DFT results

orthorhombic InAgTe$_2$ (Pna2$_1$, No. 33)
functional: r²SCAN+rVV10
hole mass along the a-axis: 0.39 m_e
m$_h$* along b: 0.89 m_e
hole effective mass along c: 1.1 m_e

rhombohedral URb$_3$Sb$_3$Se$_8$ (R$\bar{3}$m, No. 166)
functional: r²SCAN+rVV10
effective mass of holes in the a–b plane: 2.1 m_e
hole effective mass along c: 46 m_e

defect chalcopyrite Ga$_2$HgSe$_4$
functional: r²SCAN+rVV10
effective mass of holes in the a–b plane: 0.69 m_e
hole effective mass along c: 0.73 m_e

orthorhombic PaO$_2$Cl (Cmcm, No. 63)
functional: r²SCAN+rVV10
hole effective mass along c: 0.50 m_e
m$_h$* along b: 1.4 m_e
hole mass along the a-axis: 3.5 m_e

tetragonal MnGeO$_4$ (I4$_1$md, No. 109)
functional: r²SCAN+U
effective mass of holes in the a–b plane: 1.5 m_e
hole effective mass along c: 1.8 m_e

trigonal WLa$_2$Te$_6$O$_{18}$ (P3c1, No. 158)
functional: r²SCAN+rVV10
effective mass of holes in the a–b plane: 3.1 m_e
hole effective mass along c: 7.7 m_e

monoclinic KPrSe$_2$O$_8$ (P2$_1$/c, No. 14)
functional: DFT-r2SCAN
hole mass 6° off the c-axis: 6.5 m_e
m$_h$* along b: 22 m_e
effective hole mass along a direction tilted 6° from the normal to the b–c plane: 29 m_e

LaIn2GaBr6 (R3)
functional: r²SCAN+rVV10
effective mass of holes in the a–b plane: 0.78 m_e
hole effective mass along c: 2.5 m_e

sarcopside-type Ni3(PO4)2 (P21/c)
functional: r²SCAN+U
hole eff. mass (8° from ab-plane normal): 4.0 m_e
m$_h$* along b: 12 m_e
hole effective mass at 8° from the a axis: 20 m_e

trigonal Cm$_2$O$_2$S (P$\bar{3}$m1, No. 164)
functional: DFT-r2SCAN
effective mass of holes in the a–b plane: 1.3 m_e
hole effective mass along c: 4.6 m_e

trigonal PuFr$_2$Cl$_6$ (P$\bar{3}$m1, No. 164)
functional: r²SCAN+rVV10
hole effective mass along c: 4.6 m_e

orthorhombic InBiSe$_3$ (Pnma, No. 62)
functional: r²SCAN+rVV10
m$_h$* along b: 0.90 m_e
hole mass along the a-axis: 1.3 m_e
hole effective mass along c: 1.7 m_e

mangangordonite (MnAl$_2$(PO$_4$)$_2$(OH)$_2$·8H$_2$O)
functional: r²SCAN+U
hole effective mass at 5° from [110]: 27 m_e

monoclinic Ba$_2$AgB$_2$O$_6$ (C2/m, No. 12)
functional: DFT-r2SCAN
m$_h$* along b: 0.30 m_e

rhombohedral FeSn$_3$P$_6$O$_{24}$ (R3, No. 146)
functional: r²SCAN+U
effective mass of holes in the a–b plane: 26 m_e
hole effective mass along c: 33 m_e

orthorhombic CaNaK$_2$Cl$_5$ (Cmc2$_1$, No. 36)
functional: r²SCAN+rVV10
hole mass along the a-axis: 7.9 m_e
hole effective mass along c: 20 m_e

tetragonal Cu$_2$YGdO$_2$Te$_2$ (P4mm, No. 99)
functional: DFT-r2SCAN
effective mass of holes in the a–b plane: 0.39 m_e
hole effective mass along c: 2.3 m_e

C20H13ClS (P-1)
functional: r²SCAN+rVV10
hole effective mass at 2° from the a axis: 1.2 m_e
hole mass 6° off the c-axis: 2.7 m_e

triclinic RhRbH$_4$ (P$\bar{1}$, No. 2)
functional: DFT-r2SCAN
hole mass along the a-axis: 0.58 m_e
hole eff. mass (16° from ab-plane normal): 18 m_e

LiInSnF₆ (P-31c, No. 163)
functional: DFT-r2SCAN
effective mass of holes in the a–b plane: 1.4 m_e
hole effective mass along c: 1.1 m_e

KCaPrBr6 (P-31c)
functional: r²SCAN+rVV10
effective mass of holes in the a–b plane: 12 m_e
hole effective mass along c: 1.1 m_e

monoclinic Hg$_7$P$_4$Br$_6$ (P2$_1$/c, No. 14)
functional: r²SCAN+rVV10
hole effective mass at 12° from the a axis: 1.7 m_e
m$_h$* along b: 2.6 m_e
hole eff. mass (12° from ab-plane normal): 3.6 m_e

orthorhombic Tl$_4$BrCl$_3$ (Pmmm, No. 47)
functional: r²SCAN+rVV10
m$_h$* along b: 0.26 m_e
hole mass along the a-axis: 0.66 m_e
hole effective mass along c: 1.1 m_e

orthorhombic Ca$_4$Sb$_3$ (Pbam, No. 55)
functional: r²SCAN+rVV10
m$_h$* along b: 0.63 m_e
hole mass along the a-axis: 1.4 m_e
hole effective mass along c: 3.0 m_e

NH4I3 (Pnma)
functional: r²SCAN+rVV10
hole mass along the a-axis: 2.6 m_e
m$_h$* along b: 4.0 m_e
hole effective mass along c: 4.6 m_e

orthorhombic PbK$_2$O$_3$ (Cmc2$_1$, No. 36)
functional: DFT-r2SCAN
hole effective mass along c: 4.5 m_e
m$_h$* along b: 39 m_e

triclinic C$_{20}$H$_{12}$Br$_2$N$_2$ (P$\bar{1}$, No. 2)
functional: r²SCAN+rVV10
hole effective mass at 20° from the a axis: 2.4 m_e
hole effective mass at 9° from [111]: 2.8 m_e
hole effective mass at 6° from [11$\bar{1}$]: 14 m_e

K3PaTa2O9 (P-3m1)
functional: DFT-r2SCAN
effective mass of holes in the a–b plane: 2.1 m_e
hole effective mass along c: 2.1 m_e

monoclinic Rb$_{11}$O$_5$Br (C2/m, No. 12)
functional: r²SCAN+rVV10
hole mass along the a-axis: 1.2 m_e
m$_h$* along b: 3.9 m_e

orthorhombic MnF$_3$ (Pbam, No. 55)
functional: r²SCAN+U
hole effective mass along c: 1.4 m_e
hole mass along the a-axis: 2.3 m_e
m$_h$* along b: 2.3 m_e

monoclinic La$_3$NTe$_3$ (C2/m, No. 12)
functional: r²SCAN+rVV10
hole effective mass at 14° from the a axis: 0.57 m_e
m$_h$* along b: 1.6 m_e
hole eff. mass (14° from ab-plane normal): 1.8 m_e

SrSn3Te4 (Cmmm)
functional: r²SCAN+rVV10
hole effective mass along c: 0.048 m_e
m$_h$* along b: 0.069 m_e
hole mass along the a-axis: 0.077 m_e